When gaseous CH2F2⁺ (doublet, cation of: difluoromethane) is calculated with ωB97X-D3(BJ), the C partial atomic charge (Hirshfeld) is 0.31 e, the partial charge per H atom (Hirshfeld) is 0.23 e, the partial charge per F atom (Hirshfeld) is 0.11 e, the spin population (Hirshfeld) of the carbon atom is 0.26, the Hirshfeld atomic spin population of each H is 0.19 and the Hirshfeld atomic spin population of each F is 0.18. When gaseous CF2Br2⁺ (doublet, cation of: dibromodifluoromethane) is calculated with ωB97X-D3(BJ), the C partial atomic charge (Hirshfeld) is 0.20 e, the partial charge per F atom (Hirshfeld) is 0.01 e, the partial charge per Br atom (Hirshfeld) is 0.38 e, the spin population (Hirshfeld) of the carbon atom is 0.02, the Hirshfeld atomic spin population of each F is 0.00 and the Hirshfeld atomic spin population of each Br is 0.49. When gaseous CBrI2 (name: bromodiiodomethyl radical) is calculated with ωB97X-D3(BJ), the C partial atomic charge (Hirshfeld) is -0.15 e, the Br partial atomic charge (Hirshfeld) is 0.03 e, the partial charge per I atom (Hirshfeld) is 0.06 e, the spin population (Hirshfeld) of the carbon atom is 0.62, the spin population (Hirshfeld) of the bromine atom is 0.13 and the Hirshfeld atomic spin population of each I is 0.12. We ran ωB97X-D3(BJ) on gaseous CF2Cl (name: chlorodifluoromethyl radical) and found that its C partial atomic charge (Hirshfeld) is 0.12 e, its partial charge per F atom (Hirshfeld) is -0.06 e, its Cl partial atomic charge (Hirshfeld) is 0.00 e, its spin population (Hirshfeld) of the carbon atom is 0.64, its Hirshfeld atomic spin population of each F is 0.10 and its spin population (Hirshfeld) of the chlorine atom is 0.15. We ran ωB97X-D3(BJ) on gaseous CCl2I⁻ (singlet, anion of: dichloroiodomethyl radical) and found that its C partial atomic charge (Hirshfeld) is -0.24 e, its partial charge per Cl atom (Hirshfeld) is -0.22 e and its I partial atomic charge (Hirshfeld) is -0.31 e. When gaseous CFClBrI⁺ (doublet, cation of: bromochlorofluoroiodomethane) is calculated with ωB97X-D3(BJ), the C partial atomic charge (Hirshfeld) is 0.09 e, the F partial atomic charge (Hirshfeld) is -0.01 e, the Cl partial atomic charge (Hirshfeld) is 0.13 e, the Br partial atomic charge (Hirshfeld) is 0.28 e, the I partial atomic charge (Hirshfeld) is 0.52 e and the spin population (Hirshfeld) of the carbon atom is 0.02. We ran ωB97X-D3(BJ) on gaseous CH3I⁺ (doublet, cation of: iodomethane) and found that its C partial atomic charge (Hirshfeld) is -0.04 e, its partial charge per H atom (Hirshfeld) is 0.10 e, its I partial atomic charge (Hirshfeld) is 0.73 e, its spin population (Hirshfeld) of the carbon atom is 0.03, its Hirshfeld atomic spin population of each H is 0.00 and its spin population (Hirshfeld) of the iodine atom is 0.94. When gaseous CFClBrI (name: bromochlorofluoroiodomethane) is calculated with ωB97X-D3(BJ), the C partial atomic charge (Hirshfeld) is 0.04 e, the F partial atomic charge (Hirshfeld) is -0.07 e, the Cl partial atomic charge (Hirshfeld) is -0.01 e, the Br partial atomic charge (Hirshfeld) is 0.00 e and the I partial atomic charge (Hirshfeld) is 0.04 e. When gaseous CF2I2⁻ (doublet, anion of: difluorodiiodomethane) is calculated with ωB97X-D3(BJ), the C partial atomic charge (Hirshfeld) is 0.01 e, the partial charge per F atom (Hirshfeld) is -0.11 e, the least positive Hirshfeld partial charge among the iodine atoms is -0.41 e, the maximum I partial atomic charge (Hirshfeld) is -0.40 e, the spin population (Hirshfeld) of the carbon atom is 0.25 and the Hirshfeld atomic spin population of each F is 0.01. When gaseous CHBrI⁻ (singlet, anion of: bromoiodomethyl radical) is calculated with ωB97X-D3(BJ), the C partial atomic charge (Hirshfeld) is -0.35 e, the H partial atomic charge (Hirshfeld) is -0.01 e, the Br partial atomic charge (Hirshfeld) is -0.30 e and the I partial atomic charge (Hirshfeld) is -0.33 e. We ran ωB97X-D3(BJ) on gaseous CHClBrI (name: bromochloroiodomethane) and found that its C partial atomic charge (Hirshfeld) is -0.06 e, its H partial atomic charge (Hirshfeld) is 0.07 e, its Cl partial atomic charge (Hirshfeld) is -0.02 e, its Br partial atomic charge (Hirshfeld) is -0.01 e and its I partial atomic charge (Hirshfeld) is 0.03 e. We ran ωB97X-D3(BJ) on gaseous COS (name: carbonyl sulfide) and found that its C partial atomic charge (Hirshfeld) is 0.18 e, its O partial atomic charge (Hirshfeld) is -0.14 e and its S partial atomic charge (Hirshfeld) is -0.04 e. We ran ωB97X-D3(BJ) on gaseous CFClBr2⁻ (doublet, anion of: dibromochlorofluoromethane) and found that its C partial atomic charge (Hirshfeld) is -0.03 e, its F partial atomic charge (Hirshfeld) is -0.10 e, its Cl partial atomic charge (Hirshfeld) is -0.12 e, its least positive Hirshfeld partial charge among the bromine atoms is -0.59 e, its maximum Br partial atomic charge (Hirshfeld) is -0.15 e and its spin population (Hirshfeld) of the carbon atom is 0.44. When gaseous CClBr3⁻ (doublet, anion of: tribromochloromethane) is calculated with ωB97X-D3(BJ), the C partial atomic charge (Hirshfeld) is -0.11 e, the Cl partial atomic charge (Hirshfeld) is -0.09 e, the least positive Hirshfeld partial charge among the bromine atoms is -0.58 e, the maximum Br partial atomic charge (Hirshfeld) is -0.11 e, the spin population (Hirshfeld) of the carbon atom is 0.45 and the spin population (Hirshfeld) of the chlorine atom is 0.07.